Calculated properties

* near-interface oxygen vacancy in a-Al₂O₃/a-SiO₂, 5.4 Å into the amorphous Al2O3 from interface 2, at a site bonded to 2 Al: HISS (remark: one site in one model; a metastable level in HSE06; the glass itself may hold the carrier; a nearby site is lower; a lower state of another sort isn't counted; includes a wider rearrangement of the stack; not converged with the cell's size; a lower structure may be missing; the same calculation in HSE06 missed its lab check) (+2/+1) charge transition level above the VBM of amorphous Al₂O₃ 5.84 eV